r2SCAN gives an ordered alloy with Bi substituting for 1 of 8 P atoms in InP (No. 216) (neutral In8P7Bi supercell, space group F-43m, uniaxial tension along [111], all other stress components relaxed) a [1-10] lateral strain at a longitudinal tensile strain of 15% of -2.1 %, a [1-10] lateral strain at a longitudinal tensile strain of 16.2% of -2.1 % and a [1-10] lateral strain at a longitudinal tensile strain of 17.5% of -2.0 %.